Calculated properties

With RPA@r²SCAN, we obtain for orthorhombic MgSiB4 (Immm, orthorhombic) a total-energy difference E − E(ordered P6/mmm) of -27.71 meV atom⁻¹.